## orthorhombic MnAl6, In replacing Al (In_Al) (site 1 of 3), 1 in 24
PET-OMat-S (machine-learned potential) results
substitution energy: 1.0 eV

## ZrSn2S2Se4 (P3m1), Pb replacing Sn (Pb_Sn) (next to 3 S and 3 Se), 1 in 8
rev-vdW-DF2 results
substitution energy: 1.1 eV

## cubic Mg3N2, Br replacing N (Br_N) (site 2 of 2), 1 in 16
r2SCAN+rVV10 results
substitution energy: 4.3 eV

## LaNiSiN (P4/nmm), C substituting for N, 1 in 8
HSE results
substitution energy: 2.6 eV

## Pd2Ge (I4/mmm), Zn replacing Ge (Zn_Ge), 1 in 8
vdW-DF2 results
remark: doubtful: it includes the strain energy of another functional's geometry
substitution energy: -0.6 eV

## Co3Sn2Se2 (R-3m), I replacing Se (I_Se), 1 in 8
r²SCAN results
remark: doubtful: it includes the strain energy of another functional's geometry
substitution energy: 1.3 eV

## stannite Cu2HgSiTe4 (I-42m), Ru substituting for Hg, 1 in 4
OFR2 results
remark: doubtful: it includes the strain energy of another functional's geometry
substitution energy: 1.7 eV

## ScTe (P6_3/mmc), Bi replacing Sc (Bi_Sc), 1 in 16
HSE results
substitution energy: 3.7 eV

## SrCaAuSi3 (Fmmm), Sb replacing Si (Sb_Si) (site 1 of 2), 1 in 12
PET-OMAD-S (machine-learned potential) results
substitution energy: 0.5 eV

## HfCoSi (P4/nmm), Ni replacing Co (Ni_Co), 1 in 8
LDA results
remark: doubtful: it includes the strain energy of another functional's geometry
substitution energy: 0.1 eV

## 2H-WTe2, As replacing Te (As_Te), 1 in 16
PET-OMat-S (machine-learned potential) results
remark: doubtful: it includes the strain energy of another functional's geometry
substitution energy: 0.5 eV

## Pt3In7 (Im-3m), Al replacing Pt (Al_Pt), 1 in 12
GGA-PBEsol results
remark: doubtful
substitution energy: 1.9 eV

## CrRu3 (P-6m2), Mo replacing Cr (Mo_Cr), 1 in 9
MS-PBEl results
remark: doubtful: it includes the strain energy of another functional's geometry
substitution energy: -0.3 eV

## Sr3CaO4 (Pm-3m), F substituting for O (next to 6 Sr), 1 in 16
r²SCAN results
remark: doubtful
substitution energy: 0.8 eV

## Lu2SiO5 (P2_1/c), Ga replacing Si (Ga_Si), 1 in 4
SevenNet-0 (machine-learned potential) results
substitution energy: 4.6 eV

## ordered In0.5Ga0.375Al0.125Sb (Pm), Si replacing Ga (Si_Ga) (site 1 of 3), 1 in 6
r2SCAN+D3(BJ)+SOC results
remark: doubtful: it includes the strain energy of another functional's geometry
substitution energy: 1.4 eV

## ordered Ba2.5Ca0.5Mg2 (P4/mmm), Ag replacing Mg (Ag_Mg) (site 2 of 2), 1 in 16
BEEF-vdW results
remark: doubtful: it includes the strain energy of another functional's geometry
substitution energy: -0.4 eV

## A15 Cr3Si, Pd replacing Cr (Pd_Cr), 1 in 24
LDA results
remark: doubtful: it includes the strain energy of another functional's geometry
substitution energy: 1.6 eV

## Ga5Al2Sb7 (P1), Si replacing Ga (Si_Ga) (site 1 of 3), 1 in 10
r²SCAN results
remark: doubtful
substitution energy: 1.6 eV

## V3Pd4 (Cmmm), Zn substituting for Pd (15-fold site), 1 in 16
SevenNet-0 (machine-learned potential) results
substitution energy: 0.0 eV

## Fr3Cu3As2 (R-3m), S replacing As (S_As), 1 in 8
HSE results
remark: doubtful: it includes the strain energy of another functional's geometry
substitution energy: 0.1 eV

## IrPd3Ge2Si2 (Pm), Cu substituting for Ge (site 1 of 2), 1 in 8
GGA-PBEsol results
substitution energy: 1.1 eV

## pyrite PtN2, Nb replacing Pt (Nb_Pt), 1 in 8
HSE results
remark: doubtful: it includes the strain energy of another functional's geometry
substitution energy: -0.4 eV

## IrNi6Cu (P4/mmm), Pt replacing Ni (Pt_Ni) (next to 4 Ir and 8 Ni), 1 in 24
SevenNet-0 (machine-learned potential) results
substitution energy: 0.2 eV

## RbLaTl2Br6 (R3), Sr replacing Rb (Sr_Rb), 1 in 4
PET-OMat-S (machine-learned potential) results
substitution energy: -0.7 eV

## ZrZnInAl (Pmmm), Mg replacing In (Mg_In), 1 in 8
HSE results
remark: doubtful
substitution energy: 0.0 eV

## Ta3W5 (Im-3m), Nb replacing Ta (Nb_Ta), 1 in 12
MACE-MPA-0 (machine-learned potential) results
substitution energy: 0.1 eV

## Nb4Cu3 (Cmmm), Fe replacing Cu (Fe_Cu), 1 in 12
SevenNet-0 (machine-learned potential) results
substitution energy: 0.1 eV

## NbB2 (P-3m1), vanadium replacing Nb, 1 in 18
HSE results
substitution energy: 0.4 eV

## Tl2Cr2PbO8 (R-3m), Ge replacing Cr (Ge_Cr), 1 in 4
r2SCAN+rVV10 results
substitution energy: 4.4 eV

## SrAgCuSi2 (I-4m2), Zn substituting for Si, 1 in 10
r2SCAN+rVV10+SOC results
remark: doubtful: it includes the strain energy of another functional's geometry
substitution energy: 0.6 eV

## TaW5Mo3 (P-1), Hf replacing Ta (Hf_Ta), 1 in 4
r²SCAN results
substitution energy: 0.4 eV